{"formula": "TiPtCuAl", "sg": "F-43m, #216", "case": "(110) slab, film 6.5 angstroms in thickness", "xc": "mTASK", "WF [eV]": 4.01}
{"formula": "Sc4TiO4Se4", "sg": "C2/m, #12", "case": "(100) slab, film 13.1 angstroms in thickness", "xc": "vdW-DF-C09", "remark": "doubtful", "WF [eV]": 3.96}
{"formula": "TiPt2Al4", "sg": "R-3m, #166", "case": "(11-20) slab, film 10.7 angstroms in thickness", "xc": "HSE12s", "remark": "doubtful", "WF [eV]": 4.61}
{"formula": "CuNi3Sn2Sb", "sg": "Cm, #8", "case": "(010) slab, film 4.0 angstroms in thickness", "xc": "HSE06", "WF [eV]": 4.59}